Computed values

With PBEsol ΔSCF on r2SCAN+rVV10 geometries, we obtain for an O atom (in O3; bonded to 2 O) of reacted O3 (turned into ClO3 (with Cl from the slab, on Si)) on low-cristobalite SiO₂(101) with surface chlorine at an areal density of 4.9 nm⁻² (coverage 0.61 per nm²) (remark: not checked against measurements; other products may be lower; less sure, as electrons probably drifted into a level that the hole pulls down) a core-level shift of O 1s with respect to the O bonded to 2 O in gaseous O₃ of -5.58 eV. With DD-r2SCAN, we obtain for a Be dopant on an Al site next to a Ti dopant on an Al site (Be_Al–Ti_Al) in wurtzite AlN (in its lowest form at each charge) (remark: not checked against measurements) a relaxation volume (charge state +1, electron reservoir at the VBM) of 1.2 Å^3, a relaxation volume ΔV_rel of the +1 charge state, Fermi energy at the conduction band edge of 8.2 Å^3, a dΔE_f/dε for (001) in-plane biaxial strain (positive in tension), q = +1, εF = 0 at the VBM of 79 meV/%, a dE_f/dε for uniaxial stress ∥ [100] (ε > 0 in tension, q = +1, EF = E_VBM, min. over orientations) of 27 meV/% and a max ∂E_form/∂ε for [100] uniaxial stress, tension positive, maximum taken over orientations, charge state q = +1, εF = VBM of 29 meV/%. With RPBE//r2SCAN+rVV10, we obtain for the reaction Al(tfac)2* + F* + Htfac(g) → Al(tfac)3* + HF(g) (tfac = trifluoroacetylacetonate) at a top Al atom (originally bonded to 5 F) on α-AlF3(01-12) at its fivefold site (1.92 nm² cell) (remark: not checked against measurements; a state may be metastable; crowded by its periodic images) a reaction energy of ligand uptake of 1.22 eV. Calculations on a Na dopant on a Ga site (Na_Ga) in cubic Ga₃AlP₄ (P4̄3m, cubic) (an ordered alloy, in the growth that favours it most, with chemical potentials relative to the elements of -0.71 eV for Na and -0.74 eV for Ga) with r2SCAN with HSE06 band edges (remark: the defect may not keep this charge in a larger cell; not checked against measurements) yield a formation energy (charge +3, Fermi level at VBM) of 4.17 eV. With DFT (r2SCAN), we obtain for P bound to the Mo vacancy in tetragonal MoSi₂ (I4/mmm, tetragonal) (P next to 7 Si and 1 Mo) (remark: rough, from a coarse k-mesh) a trace of the relaxation volume tensor of 6.7 Å^3. Calculations on the a fault with a vector of about [0.65 -0.62 0.57], which began as the antiphase boundary on (2 3 1) with displacement vector 1/2[1 -1 1] in CsCl-type OsAl with RPBE (remark: not checked against measurements; it slid to another displacement vector as it relaxed) yield an anti-phase boundary energy of 0.428 J m⁻². Calculations on the reaction Ru(acac)2(CO)2* + O* → Ru(acac)(CO)2* + CH3C(O)2CHC(CH3)O* on Ru(10-15) precovered with 5.9 O per nm² (1.69 nm² cell, acac: acetylacetonate) with optB88-vdW//rev-vdW-DF2 (remark: the same calculation in rev-vdW-DF2 missed its lab check on clean surfaces' barriers; the barrier may be too high, as the path starts above the reactants' lowest state; the saddle has no imaginary mode on a rigid slab; the layer rearranges into a higher form than its reference, and a lower one may exist; the search may have missed a lower arrangement of the layer; the clean surface was searched harder than the layer; DFT didn't follow the whole path; the clean surface's cell may differ in width; the clean surface's value is doubtful; it binds differently on the clean surface) yield an ETS(covered) − ETS(clean), both relative to the gas phase of 2.77 eV. Calculations on oxygen interstitial near the heterointerface of an amorphous Al₂O₃ film on amorphous InGaZn₄O₇ (4.4 Å into the amorphous Al2O3 from interface 1, bonded to 3 Al at charge +2, bonded to 4 Al at charge -2) with hybrid DFT (HSE06) (remark: one site in one model; the glass itself may hold the carrier; the defect moves or rebonds away from this site; its depth differs with its charge; this method missed its lab check; includes rebonding) yield a charge transition level above the a-InGaZn₄O₇ VBM for +1 → 0, at the fixed geometry of the initial charge state of 2.54 eV, a reorganization energy in the final charge state, q = +1 → 0 of 1.77 eV and a configuration-coordinate difference ΔQ between the +1 and 0 charge states of 16.5 amu^½ Å. With r2SCAN+rVV10 on rescaled rev-vdW-DF2 geometries, we obtain for inward diffusive transport of N at the mixed Ni–Si termination of NiSi(010) (axes b < a < c, the most weakly bound atom of an adsorbed layer of 10.4 N atoms/nm² (6 per cell), with the others left on the surface, from its most stable site on the surface to that up to 2.15 Å deep) (remark: not checked against measurements; a lower route may have been missed; the saddle leads to a state with a displaced host atom) an overall classical barrier height (ZPE excluded) of 1.72 eV. Calculations on the reaction C2H2* → 2 CH* on Al/Cu-terminated η2-CuAl(001) (axes b < c < a) with rev-vdW-DF2 yield a breaking C–C bond length in the transition state of 2.07 Å, a rigid-slab imaginary frequency at the first-order saddle point, given as a positive number of 287 1/cm, a q_Bader(ads) at the TS of -2.33 e and a ZPE(TS) − ZPE(reactant state) of -0.09 eV. Calculations on cleavage through a sheet of Pt on Mo sites in the (100) plane of Mo (Im-3m) (2.52 Pt per nm² or 1 per 4 primitive cells of the plane, neutral cell, cut between atomic planes 1.58 Å apart) with RPBE on rescaled r2SCAN geometries (remark: not checked against measurements; may be of another magnetic state) yield a relaxed work of separation W_sep (both surfaces combined) of 5.09 J m⁻². Calculations on a C atom (in C11H18OTi; bonded to 3 H and O) of the adsorbed product of the step O-H* + O-Ti(C5Me5)(OMe)2* → (O)2Ti(C5Me5)(OMe)* + MeOH (earlier: Ti(C5Me5)(OMe)3 binds at O-H and loses OMe as MeOH) on hydroxyl-covered anatase TiO₂(001) with a terminal OH density of 4.7 × 10¹⁴ cm⁻² (coverage 0.78 per nm²) with PBEsol ΔSCF on r2SCAN+rVV10 geometries (remark: not checked against measurements; the real surface's full reconstruction is left out; the product may have lower forms) yield a core-level C 1s binding-energy shift (relative to C bonded to 3 H and O in gaseous Ti(C5Me5)(OMe)3) of 0.30 eV. Calculations on one Na atom adsorbed on Si(111) with each topmost Si atom capped by a single H with HSE06+D3(BJ)//r2SCAN+rVV10 (remark: the same calculation in r2SCAN+rVV10 missed its lab check on metal adatoms; the program warned about an electronic state) yield an adsorption energy relative to the free atom (negative = bound) of -0.925 eV. With DFT (r2SCAN), we obtain for a metal with a share of the trapped electrons at interstitial H (charge -1; with two electrons trapped on metals) in a-In-Zn-O (cation ratio In:Zn = 1:3) (remark: such values missed their lab check, which had only other elements; a learned potential made the glass; most sites may ionize in a larger cell; most sites include a lasting rearrangement of the glass; most sites are probably less stable than at charge +1) a ¹¹⁵In NMR quadrupolar coupling magnitude abs(C_Q), averaged over the 3 sites with 5 In–O bonds each of 137 MHz. With transition-state theory on rev-vdW-DF2//r2SCAN+rVV10, we obtain for the reaction O-H* + ZrCl4 → O-ZrCl3* + HCl (first ligand exchange) on hydroxylated hexagonal La₂O₃(0001) surface with 10.0 OH/nm² (1.20 nm² cell) (remark: r2SCAN+rVV10 missed its lab check on barriers; a higher saddle may lie on the way; the products lie above the transition state) a log10 of the rate coefficient in s⁻¹ for the barrier crossing out of an intermediate at 100 °C of 3.0, a log10 of the rate coefficient in s⁻¹ for the barrier crossing out of an intermediate at 200 °C of 5.2, a log10 of the rate coefficient in s⁻¹ for the barrier crossing out of an intermediate at 300 °C of 6.7 and a log10 of the rate coefficient in s⁻¹ for the barrier crossing out of an intermediate at 400 °C of 7.7. Calculations on F replacing N near the interface between an Al₂O₃ overlayer and GaN(0001) (0.4 Å into the GaN from interface 1, the Ga face, (0001), of GaN against Al2O3) with hybrid DFT (HSE06) (remark: one site in one model; includes a wider rearrangement of the stack; this method missed its lab check) yield an energy of the +2/0 transition level relative to the valence-band edge of GaN of 2.20 eV. With DFT (PBEsol), we obtain for rutile TiO2 with 1 In for Ti and 1 interstitial H in 16 formula units (lowest arrangement found, stress-free, space group P1, the ideal rutile cell's axes a ≤ b, single domain at 0 K and fixed strain) (remark: the same calculation in r2SCAN+rVV10 missed its lab check; the rutile cell can't hold a distortion that may lower it; the cell is polar, so this may be a frozen ferroelectric's response; undoped rutile TiO2 comes out much too soft) an effective k value along c over ±1 MV/cm of 311, a polarization change ΔP from 0 to 1 MV/cm along the stiffer of the ±c directions of 19.03 μC/cm2, a charged energy density at 1 MV/cm along c, in the less polarisable sense of 7.86 J/cm³, an induced polarization at 1 MV/cm in the softer direction along the c axis of 35.82 μC/cm2 and a U_stored (E = 1 MV/cm, E ∥ c, softer polarity) of 13.33 J/cm³. Calculations on an N dangling bond (backed by two Si and one Ga) near the interface of Si3N4 on the polar faces of Al0.25Ga0.75N (1.4 Å into the amorphous Si3N4 from interface 1, the metal face, (0001), of Al0.25Ga0.75N against Si3N4, total charge 0, reaction: N-H + H′2 → N-H′ + HH′) with HISS (remark: one path at one site in one model; not checked against measurements) yield a ΔEIS relative to a lone neutral passivated DB and H₂ gas of 0.43 eV, a transition-state energy relative to the isolated neutral passivated site and gas-phase H₂ of 2.40 eV and a final-state energy relative to the isolated neutral passivated site and gas-phase H₂ of 0.44 eV. Calculations on the aqueous equilibrium [Ag(C2HO4)(H2O)2] ⇌ [Ag(C2O4)(H2O)2]⁻ + H⁺ (ligand, in any protonation state: oxalate) with r2SCAN-D4/SMD//B3LYP-D4 with 12 explicit outer waters (remark: the same calculation in ωB97M-V/SMD missed its lab check; the method's mean absolute error on like measurements is 2.6 log units) yield an acidity constant pK_a at 25 °C of 1.6. Calculations on an Al atom (in CH3AlCl; bonded to C and Cl, and to 2 O of the surface) of the adsorbed product of the step O-H* + AlMe2Cl → O-AlMeCl* + CH4 on hydroxylated monoclinic ZrO2(-111), with 4.5 bridging OH per nm² (coverage 0.75 per nm²) with r2SCAN on r2SCAN+rVV10 geometries (remark: the product may have lower forms) yield a ground-state Bader charge of Al of 2.38 e, a final-state partial charge on Al from Bader analysis, including the charge of the core hole of 2.64 e and a Bader electrons gained by the adsorbate upon core-hole creation (overestimates the charge transfer) of 0.32. Calculations on the etch step (*C)3Si• + C2F6(g) → (*C)3SiF + CF3(CF2)(g) (the dangling bond taking F from C2F6) on H/4H-SiC(0001) at a coverage of one H on every surface Si site (0.98 nm² cell) with r2SCAN+rVV10 (remark: on the hexagonally stacked one of this polytype's two terraces) yield a zero-point vibrational energy (ZPVE) correction to the barrier height from the adsorbed state of -0.06 eV, a ZPE correction to ETS (referenced to the separated reactants) of -0.05 eV, a zero-point energy term in the adsorption energy of the pre-reaction complex of 0.01 eV and a ΔZPE of reaction (isolated reactants to isolated products) of -0.03 eV. With r2SCAN+rVV10, we obtain for one N2 molecule in SnO₂ in non-crystalline form (at one cell's lowest site, centred 1.36 Å from the nearest atom of the undisturbed glass, closest contact N to O 2.38 Å, at rest) (remark: a learned potential made the glass; bonds of the glass change; for the intact gas, which may also react with the glass) a harmonic vibrational frequency of the guest's highest mode with the glass atoms frozen of 2450 1/cm, a 2nd highest harmonic frequency from the guest-only partial Hessian of 350 1/cm, a rigid-host harmonic frequency ω of guest mode 3 (in descending order of frequency) of 280 1/cm, a 4th highest guest harmonic frequency in the frozen-host approximation of 240 1/cm, a 5th highest guest harmonic frequency in the frozen-host approximation of 170 1/cm and a 6th highest guest harmonic frequency in the frozen-host approximation of 120 1/cm. Calculations on the reaction of SiH₃-SiH₃ with H2O in water breaking the Si-Si bond (Si cluster model) (4 further explicit waters, in pure water, associative path) with LC-ωPBE-D3(BJ)/SMD//B3LYP-D4 (remark: this method missed its lab check) yield a free energy of activation ΔG_act (25 °C, max. rise from reactants or any prior minimum) of 137.6 kJ mol⁻¹ and a log10 of the Eyring rate constant per bond (s⁻¹) in pure water at 25 °C of -11.3. Calculations on hexagonal BN (P6₃/mmc, hexagonal) (layered hexagonal structure, in tension along [10-10], other stresses relaxed) with r2SCAN+rVV10 yield a true axial stress σt under 1% tensile strain of 8.69 GPa, a true axial stress σt under 2.5% tensile strain of 21.0 GPa, a true axial stress σt under 5% tensile strain of 40.2 GPa, a true axial stress σt under 7.5% tensile strain of 56.8 GPa, a true axial stress σt under 10% tensile strain of 70.7 GPa and a true axial stress σt under 12.5% tensile strain of 81.7 GPa. With DD-PBE0 on HSE06 geometries, we obtain for the Si–vacancy pair (Si_C–Vac_C) in cubic diamond (C) (charge 0, spin 1, about D3d symmetry) (remark: such values missed their lab check; not corrected for spin contamination) an axial ZFS DSS from the spin-spin interaction alone of 855 MHz and an absolute value of the rhombic ZFS parameter E (spin-spin part) of 0.00 MHz. Calculations on a Ga atom (with a share of the trapped electrons; neighbours O at 1.86, 1.87 and 1.92 Å; nearest metal In at 2.64 Å; 1.7 Å from the defect) at an O vacancy (charge 0; the missing O was bonded to 1 In, 1 Ga and 1 Zn; nearest metals In at 1.3 Å, Ga at 1.7 Å, Zn at 3.2 Å, In at 3.4 Å and Zn at 3.5 Å) in amorphous In-Ga-Zn oxide (In:Ga:Zn = 1:2:1) with r2SCAN ΔSCF (remark: not checked against measurements; a learned potential made the glass; includes a lasting rearrangement of the glass) yield a core-electron binding energy shift ΔCEBE of Ga 2p from the Ga mean in the defect-free film of 0.11 eV. With r2SCAN ΔSCF, we obtain for an O atom (of a hydroxyl; neighbours In at 2.32 Å (which has 6 O), In at 2.34 Å (5 O), In at 2.35 Å (6 O); H at 0.989 Å; 0.99 Å from the defect) at interstitial H (charge +1; as a hydroxyl; nearest metals In at 2.7 Å, Zn at 2.9 Å, In at 3.0 Å, Zn at 3.0 Å and In at 3.0 Å) in amorphous oxide with a metal composition of In:Ga:Zn = 2:2:1 (remark: a learned potential made the glass; includes a lasting rearrangement of the glass; without the cell's charged background, about 0.2 eV higher per unit of positive charge) a core-electron binding energy shift ΔCEBE of O 1s from the O mean in the defect-free film of 0.33 eV. With DFT (PBEsol), we obtain for rock salt AlN with Mg on 6.25% of the cation sites and Mo on 2.08% of the cation sites (stress-free, one quasi-random Al44Mg3MoN48 cell) (remark: not checked against measurements) an a-axis lattice constant of 4.070 Å. Calculations on an In atom (bonded to 6 O; 3.68 Å from the defect) at an O vacancy holding one H (charge -1; as H on metal; the missing O was bonded to 3 Ga; nearest metals Ga at 1.6 Å, In at 2.2 Å, Ga at 2.3 Å, Ga at 2.9 Å and Ga at 3.4 Å) in amorphous In-Ga oxide (In:Ga = 1:2) with HSE06 on r2SCAN geometries (remark: such values missed their lab check, which had only other elements; a learned potential made the glass; metals trap two of the electrons, and in HSE06 such forms are almost never as stable as charge +1; the sign means little, as η is near 1) yield a C_Q (e²qQ/h) of ¹¹⁵In of 79 MHz. With HISS, we obtain for oxygen interstitial near the heterointerface of an amorphous HfO₂ film on amorphous Al₂O₃ (5.8 Å into the amorphous HfO2 from interface 1, bonded to 3 Hf + 1 O at charge +2, bonded to 4 Hf at charge -2) (remark: one site in one model; includes a wider rearrangement of the stack; the defect moves or rebonds away from this site; not converged with the cell's size; its depth differs with its charge; the same calculation in HSE06 missed its lab check) a disproportionation energy U_eff for 2 D^q → D^(q+1) + D^(q−1), q = 0 of 0.95 eV and a disproportionation energy U_eff for 2 D^q → D^(q+1) + D^(q−1), q = -1 of -0.92 eV. With HSE06 on r2SCAN geometries, we obtain for an O vacancy holding one H (charge 0; as H on metal; the missing O was bonded to 1 In and 2 Ga; nearest metals Ga at 1.9 Å, In at 2.2 Å, Ga at 2.3 Å, Ga at 3.1 Å and Ga at 3.5 Å) in amorphous In-Ga oxide (In:Ga = 1:5) (remark: not checked against measurements; a learned potential made the glass; this form is never the stable one in HSE06) a second-moment width √M2 of the full In, Ga and H ESR hyperfine envelope of 399.2 mT, a root-mean-square width of the entire electron spin resonance spectrum arising from indium, gallium and hydrogen hyperfine interactions (neglecting the nucleus that broadens it most) of 20.4 mT and a PR_spin (fraction of cell, ≈180 atoms) of 0.033. With rev-vdW-DF2 with HSE06 band edges, we obtain for a C interstitial (Cᵢ) in cubic GaAl₃P₄ (P4̄3m, cubic) (an ordered alloy, with the pure elements as reservoirs) (remark: a lower state may be missing; not checked against measurements) a formation energy for EF in the middle of the band gap of 4.41 eV and an equilibrium charge state for a mid-gap Fermi level of 0.00 e.